At the LAK ΔSCF on r²SCAN geometries level, a Zn atom (neighbours O at 1.92, 2.00 and 2.08 Å; H at 1.67 Å; nearest metal Ga at 2.95 Å; 1.67 Å from the defect) at interstitial H (charge -1; as H on metal; nearest metals Zn at 1.7 Å, In at 2.1 Å, Zn at 2.9 Å, In at 2.9 Å and Ga at 3.3 Å) in InGaZnO<sub>4</sub> in a low-density amorphous state at 4.75 g/cm³ (remark: not checked against measurements; a learned potential made the glass; usually not the lowest form at this charge; without the cell's charged background, about 0.2 eV higher per unit of positive charge) shows a Zn 2p core-level binding energy shift relative to the Zn average in the defect-free film of -0.15 eV.